## AgIn₂N [P4/mmm, no. 123]
PET-OMat-S (machine-learned potential) results
volume: 25.4 Å³/atom